Simulation summary

(11-20)-oriented CrSi surface [P6<sub>3</sub>/mmc, no. 194], 8.3 Å slab | PBE | nearest-neighbor distance averaged over all atoms 2.334 Å | film thickness t from the outermost nuclear positions 6.289 Å | closest atom–atom distance 2.315 Å
GaAl<sub>6</sub>BP<sub>8</sub> [P-42m, no. 111], neutral point defect V<sub>P</sub> (next to 1 B), simulation box of 32 atoms | PBE (remark: doubtful) | calculated widest DOS gap near the Fermi level E<sub>F</sub> 0.945 eV